orthorhombic-I HfO2 in Pbca, +2% uniaxial strain along [100] / PET-OMAD-S (machine-learned potential) / energy relative to the unstrained cell 4.343 meV/atom / uniaxial stress, positive in tension 6.462 GPa
Zr₃Ti₃C₂N₄ in Pmm2, +2.4% [010] uniaxial strain / PET-OMAD-S (machine-learned potential) / energy relative to the unstrained cell 8.366 meV/atom / uniaxial stress, positive in tension 9.856 GPa
Mg-Pd-In compound Mg₅PdIn₂ in I4/mmm, -1% equibiaxial strain in (001) / DFT-PBEsol / energy relative to the unstrained cell 1.171 meV/atom / mean in-plane stress, positive in tension -0.919 GPa
AgTeS₂ in Pmn2₁, -1% equibiaxial strain in (010) / DFT (r2SCAN) / energy relative to the unstrained cell 0.747 meV/atom / mean in-plane stress, positive in tension -0.478 GPa
gallium aluminum nitride (GaAl₄N₅) in I4̄, +1% [110] uniaxial strain / DFT-PBEsol / energy relative to the unstrained cell 0.768 meV/atom / uniaxial stress, positive in tension 2.409 GPa
In₅Al₃P₄Sb₄ in R3m, +1.6% equibiaxial strain in (0001), other strain components zero / DFT (r2SCAN) / energy relative to the unstrained cell 6.053 meV/atom / mean in-plane stress, positive in tension 2.074 GPa
Au8In2Bi in P-1, +1.6% biaxial strain in the (100) plane / MACE-MPA-0 (machine-learned potential) (remark: doubtful) / energy relative to the unstrained cell 1.242 meV/atom / mean in-plane stress, positive in tension 0.596 GPa
rock-salt YN in Fm-3m, +1.12% shear strain between [001] and [110] / WC / energy relative to the unstrained cell 0.721 meV/atom / shear stress 1.437 GPa
AlGa₃Te₃Se in Cm, -0.5% equibiaxial strain in (001) / rev-vdW-DF2 / energy relative to the unstrained cell 0.501 meV/atom / mean in-plane stress, positive in tension -0.463 GPa
Ga₇P₅Sb₂ in R3m, +0.75% equibiaxial strain in (101̄0) / SevenNet-l3i5 (machine-learned potential) / energy relative to the unstrained cell 0.921 meV/atom / mean in-plane stress, positive in tension 0.851 GPa
In₈AlGaP₆Sb₄ in C2, sheared by +3% between the [100] and [010] axes / DFT (r2SCAN) / energy relative to the unstrained cell 3.004 meV/atom / shear stress 1.143 GPa
calcium tin chloride (CaSnCl₄) in C2/m, +1.2% equibiaxial strain in (100) / r2SCAN+rVV10 / energy relative to the unstrained cell 1.052 meV/atom / mean in-plane stress, positive in tension 0.575 GPa
Ni3AgSb2Bi in Cm, +0.75% uniaxial strain along [001] / PET-MAD-S 1.6 (machine-learned potential) / energy relative to the unstrained cell 0.291 meV/atom / uniaxial stress, positive in tension 0.690 GPa
VTi₂Si₂C₅ in P3m1, +3% equibiaxial strain in (112̄0), other strain components zero / DFT-PBEsol (remark: doubtful) / energy relative to the unstrained cell 26.72 meV/atom
anti-ReO3 Cu₃N, +1.6% equibiaxial strain in (110) / DFT-PBEsol / energy relative to the unstrained cell 3.744 meV/atom / mean in-plane stress, positive in tension 2.772 GPa
Mn-Al compound MnAl in Pm3̄m, +1.5% strain along [111], no Poisson relaxation / DFT (r2SCAN) (remark: doubtful) / energy relative to the unstrained cell 1.794 meV/atom / uniaxial stress, positive in tension 3.684 GPa